formula, symmetry, case, theory, calculated electronic band gap [eV]
V4NiGa, "Cmmm, #65", "(010) face, 12.4 Å film", HSE12, 0.0
CSi7, "C2/m, #12", -, HSEsol, 0.0